rhombohedral Mg2Cd3SSe4 (space group R3m), (11-20)-oriented surface, 4.2 Å thick layer by PET-MAD-S 1.6 (machine-learned potential) -> E_surf 0.37 J/m^2
trigonal ScHf2N3 (space group P-3m1), (10-10)-oriented surface, 11.0 Å thick layer by rev-vdW-DF2 (remark: doubtful: it includes the strain energy of another functional's geometry) -> E_surf 3.35 J/m^2